Simulation summary

a free-standing (-101) film of 8 cation layers cut from monoclinic (P21/c) Hf0.5Zr0.5O2 (Hf and Zr in alternate planes, with 2 H2O taken up on each face per 35 Å² cell) was studied in one-shot HSE06 on r2SCAN+rVV10 orbitals and geometries (remark: not checked against measurements; sensitive to the arrangement of H; the k-mesh can miss a band edge), where its E_ea relative to the bulk conduction-band edge (mean of both sides) equals 1.88 eV.

Within LAK on r2SCAN geometries, an O atom (bonded to 2 In and 2 Zn; 2.63 Å from the defect) at an O vacancy holding two H (charge 0; as two H on metals; the missing O was bonded to 1 In and 2 Ga; nearest metals Ga at 2.0 Å, Ga at 2.0 Å, In at 2.4 Å, Zn at 2.9 Å and Zn at 3.0 Å) in a-InGaZnO4 (remark: such values missed their lab check; a learned potential made the glass) is found to have a nuclear quadrupole coupling constant C_Q of ¹⁷O of 1.56 MHz.

Within PBE0-D3(BJ)//ωB97M-V, the gas-phase reaction PH2Br → PH + HBr (remark: not checked against measurements; the products need a change of spin) is found to have a ΔH‡_298K for a single step of 289.9 kJ mol⁻¹.

Within DD-r2SCAN, a gold dopant on a hafnium site in monoclinic HfO2 (space group P2_1/c, #14) (total magnetic moment 0 μB for q = -3 and 1 μB for q = -4) (remark: it has rearranged away from the named sites; one charge is never the lowest (negative U); such values missed their lab check) is found to have an E(q = -3, R_eq of q = -4) − E(q = -3, R_eq of q = -3) of 2.05 eV, a Huang–Rhys factor for lattice relaxation after the charge-state change -4 → -3, evaluated in charge state -3 of 88, a ħΩ (charge -3, -3/-4 configuration coordinate) of 21 meV and a ħΩ (charge -4, -3/-4 configuration coordinate) of 18 meV.

Within rev-vdW-DF2, Nb (single atom) / free-standing pristine 1L 1H-NbS2 (remark: not checked against measurements) is found to have a penetration barrier through the sheet from the landing site of 2.62 eV.

the gas-phase reaction AlEtCl2 → AlEtCl + Cl was studied in PBE0-D3(BJ) (remark: not checked against measurements), where its BDE_298 equals 482.8 kJ mol⁻¹ and its entropy of reaction at 298 K and 1 bar equals 143 J/(mol K).

Within DD-PBE0 on HSE06 geometries, a phosphorus-site vacancy in ZB InP (charge +2, spin 1/2, about C3v symmetry, nucleus: P with 4 In at 2.51 to 2.59 Å, 2.51 Å from the atom with the most spin, mean of 6 alike) (remark: this charge is never the stable one) is found to have a Voronoi spin population of the atom of 0.017 electrons.

Within rev-vdW-DF2, adsorbed CN on the Si-terminated (112) surface of tetragonal MoSi2 (surface cell area 1.24 nm²) (remark: the surface itself rearranges; at best metastable in rev-vdW-DF2; may be far too high, as forms that rebuild the surface were set aside) is found to have a Φ at 14.5 adsorbates per nm² of 7.76 eV and a mean atoms-in-molecules (Bader) net charge per adsorbate at 14.5 per square nanometre of -1.40 e.

Within r2SCAN+rVV10, wurtzite-type GaN with zinc substituted on 16.7% and tantalum on 8.33% of the cation sites (zero external stress, random alloy modelled by one Ga36Zn8Ta4N48 SQS) is found to have a Ga effective coordination number of 3.9, an average first-shell bond length of Ga of 1.945 Å, a Zn effective coordination number of 3.9, an average first-shell bond length of Zn of 2.021 Å, a Ta effective coordination number of 4.0 and an average first-shell bond length of Ta of 1.946 Å.

Within LDA, Hf0.5Zr0.5O2:Y (Pca2₁, 6.25% cation-site substitution, 1.56% of O sites vacant for charge balance) ((001) film, +1% biaxial strain, Hf15Zr15Y2O63 SQS cell, homogeneous polarization switching via the tetragonal phase) (remark: the same calculation in r2SCAN+rVV10 missed its lab check; the tetragonal structure is no minimum here, so the path may pass by others; real films switch at far lower fields) is found to have an intrinsic switching field from the maximum slope of the energy path, forward of 10.2 MV/cm and a theoretical intrinsic coercivity from the steepest slope of the polarization-reversal path, backward of 8.7 MV/cm.

the reaction CH2CC* + O* → CHCC* + OH* on Ir(211) was studied in optB88-vdW//rev-vdW-DF2 (remark: not checked against measurements), where its surface reaction energy ΔE, each adsorbate in its own cell equals 0.67 eV.

Within BEEF-vdW on rescaled rev-vdW-DF2 geometries, a single Mo-for-Ni substitution in the outermost atomic layer of the Ni-terminated (100) facet of δ-Ni2Si (shortest axis b, longest axis c) (remark: the same calculation in rev-vdW-DF2 missed its lab check on pure metals) is found to have an E_seg (vs. equivalent site 4.4 Å deep, negative when this site is preferred) of 0.70 eV.

GaMe3 adsorbed on Ru(0001), with a full layer of H in fcc hollows (not dissociated, surface concentration 0.99E14 cm-2) was studied in r2SCAN+rVV10, where its energy cost of deforming the surface to its adsorbed geometry equals 0.00 eV, its adsorbate strain energy (distortion/interaction analysis) equals 0.03 eV, its E_int between the deformed adsorbate and surface equals -0.63 eV and its nonlocal correlation contribution to the adsorption energy (dispersion) equals -0.43 eV.

The reaction O-Si(SiCl3)Cl2* + H2O → O-Si(SiCl3)Cl(OH)* + HCl (co-reactant's ligand exchange; following O-H* + Si2Cl6 → O-Si(SiCl3)Cl2* + HCl; the grafted Si is bonded to one O of the surface; SiCl3 = trichlorosilyl) on α-cristobalite SiO2(101) with 4.9 single Si-OH groups per nm² (1.63 nm² surface cell) was studied in transition-state theory on ωB97M-V//r2SCAN+rVV10 with a CCSD(T) cluster correction (remark: r2SCAN+rVV10 missed its lab check on barriers), where its log10 of the rate constant in s⁻¹ from the adsorbed state at 300 °C equals 7.3 and its log10 of the rate constant in s⁻¹ from the adsorbed state at 400 °C equals 8.0.

Within rev-vdW-DF2, CH2C on the mixed aluminum/cobalt-terminated CoAl (110) surface is found to have a d(C_ads–Co_surf), shortest of 1.77 Å, a d(C_ads–Al_surf), shortest of 2.42 Å, a C–C bond length in the adsorbate of 1.39 Å and a C–H bond length in the adsorbate of 1.10 Å.

a C5H5 overlayer on Si-terminated Mo3Si(110) (surface cell area 1.35 nm²) was studied in rev-vdW-DF2, where its Φ at 5.2 adsorbates per nm² equals 4.05 eV, its mean atoms-in-molecules (Bader) net charge per adsorbate at 5.2 per square nanometre equals -0.62 e, its Φ at 5.9 adsorbates per nm² equals 3.90 eV and its mean atoms-in-molecules (Bader) net charge per adsorbate at 5.9 per square nanometre equals -0.60 e.

the gas-phase fragmentation of SnF2I⁺ to I⁺ and neutral SnF2 was studied in ωB97M-V//ωB97X-D3(BJ) (remark: not checked against measurements), where its D(0 K) equals 1.80 eV.

Within r2SCAN on r2SCAN+rVV10 geometries, intact adsorbed butanal on non-crystalline Si3N4 functionalized with NH2 at 4.3 groups/nm² and NH at 4.3 groups/nm² (θ = 0.86 nm⁻²) (remark: one small patch, and a learned potential made the glass; the surface is metastable, as it has a lower form; at best metastable, as a reacted form is lower) is found to have a vacuum-level shift upon adsorption (vs. the adsorbate-free surface) of -0.08 eV.

dissociation of adsorbed WO2I2 into WO2I* and I* on Si-terminated t-WSi2(112) (tetragonal) was studied in rev-vdW-DF2 (remark: this method puts whole depositions too far uphill; the surface itself rearranges), where its surface reaction energy ΔE, each adsorbate in its own cell equals -0.98 eV.

gaseous Mo(acac)2 (name: bis(acetylacetonato)molybdenum) was studied in PBE0-D3(BJ)//ωB97X-D3(BJ) (remark: not checked against measurements), where its vertical ionization energy equals 6.47 eV, its adiabatic ionization energy equals 5.86 eV and its vertical electron affinity (VEA) equals 0.49 eV.

the aqueous-phase redox equilibrium [SnF2(OH)3(H2O)]⁻ + 2 e⁻ + 2 H⁺ ⇌ [SnF2(OH)]⁻ + 3 H2O was studied in LC-ωPBE-D3(BJ)/SMD//B3LYP-D4 with no outer waters (remark: the same calculation in ωB97M-V/SMD missed its lab check; the method's mean absolute error on like measurements is 0.44 V), where its standard reduction potential vs. SHE equals 0.24 V.

Within optB88-vdW//rev-vdW-DF2, an adlayer of OH on Si-terminated IrSi(011) (axes b < a < c) (1.57 nm² cell) (remark: not checked against measurements; may be far too high, as forms that rebuild the surface were set aside) is found to have a mean formation energy per adsorbate at 6.4 per nm², against H2O(g) and H2(g) of -1.15 eV.

An O atom (bonded to 3 Ga; 3.08 Å from the defect) at interstitial H (charge +1; as a hydroxyl; nearest metals Ga at 2.4 Å, Ga at 2.4 Å, Ga at 2.7 Å, Ga at 2.7 Å and Ga at 2.7 Å) in a-Ga2O3 was studied in r²SCAN (remark: such values missed their lab check; a learned potential made the glass), where its nuclear quadrupole coupling constant C_Q of ¹⁷O equals 6.08 MHz and its EFG tensor asymmetry equals 0.17.

interstitial carbon in the asymmetric Σ75 52.2° grain boundary (3 -4 0)/(2 -11 10) of body-centred cubic molybdenum (site ranked 1 of 140 by stability with a machine-learned interatomic potential (1 = most stable), 0.67 solute atoms/nm²) was studied in GGA-PBEsol (remark: not checked against measurements), where its E_seg relative to the most stable site in bulk Mo (negative if bound) equals -2.42 eV.

the gas-phase ion-pair formation e⁻ + SiMe3(StBu) → SiMe2(StBu)⁺ + CH3⁻ + e⁻ was studied in PBE0-D3(BJ)//ωB97X-D3(BJ) (remark: not checked against measurements), where its E_th (thermochemical, 0 K) equals 9.59 eV.

the gas-phase ion-pair formation e⁻ + Ag(PMe3) → Ag⁻ + PMe3⁺ + e⁻ was studied in CCSD(T)//ωB97X-D3(BJ) (remark: not checked against measurements), where its E_th (thermochemical, 0 K) equals 7.09 eV.

Within transition-state theory on HSE06-D3(BJ)//r2SCAN+rVV10 with a CCSD(T) cluster correction, the reaction H2S(g) → SH* + H* (dissociative adsorption) at the two atoms of one dimer (bare Si and bare Si) on 2×1-reconstructed Si(001), otherwise Cl-terminated (2.36 nm² surface cell) (remark: r2SCAN+rVV10 missed its lab check on barriers) is found to have a log10 of the rate constant in s⁻¹ from the adsorbed state at 400 °C of 10.3, a log10 of the rate constant in s⁻¹ from the adsorbed state at 600 °C of 10.9, a log10 of the rate constant in s⁻¹ from the adsorbed state at 800 °C of 11.2 and a log10 of the rate constant in s⁻¹ from the adsorbed state at 1000 °C of 11.5.

a near-interface dangling-bond defect on a Si atom bonded to three O atoms, in SiO2 on (001) silicon (model 2) (2.6 Å into the amorphous SiO2 from interface 1, total charge 0, reaction: Si-H + H2O → Si-OH + H2) was studied in r2SCAN + transition-state theory with a kT/h prefactor (remark: one path at one site in one model; the products have a lower arrangement; not checked against measurements), where its log10 of the reverse-reaction rate per second with zero-point vibrational energy correction, 125 °C equals -20.7 and its log10 of the reverse-reaction rate per second with zero-point vibrational energy correction, 400 °C equals -6.7.

Within PBE0-D3(BJ)//ωB97X-D3(BJ), the gas-phase reaction SiCl(CH3)3 + C6H5OH → Si(CH3)3(OC6H5) + HCl (second reactant: a molecular model of a phenolic hydroxyl; surface modeled: an oxidised carbon mask, or a resist) (remark: not checked against measurements) is found to have an enthalpic barrier at 298 K from infinitely separated reactants along the singlet reaction path of 107.6 kJ mol⁻¹.

gaseous CH2=CMeCOOMe (name: methyl methacrylate) was studied in PBE0-D3(BJ)//ωB97X-D3(BJ), where its vertical ionization energy equals 9.79 eV and its adiabatic ionization energy equals 9.20 eV.

Within ωB97X-D3(BJ), gaseous Ru(CO)3(PMe3) (name: tricarbonyl(trimethylphosphine)ruthenium) is found to have a ∠(C–Ru–P)_max of 176 °.

aqueous Ge-H hydrolysis of the SiGe model cluster GeH(SiH3)F-H by H2O (associative pathway in pure water, 3 extra explicit H2O) was studied in ωB97M-V/C-PCM//B3LYP-D4 (remark: this method missed its lab check), where its ΔG_RC relative to isolated reactants (T = 25 °C) equals 17.2 kJ mol⁻¹, its Gibbs energy of the addition intermediate at 25 °C measured from the isolated reactants equals 15.8 kJ mol⁻¹, its ΔG‡ of TS2 measured from the separated reactants at 25 °C (Ge–H scission and 4 H transfers) equals 142.4 kJ mol⁻¹ and its Gibbs free energy of the product complex relative to the separated reactants at 25 °C equals 4.6 kJ mol⁻¹.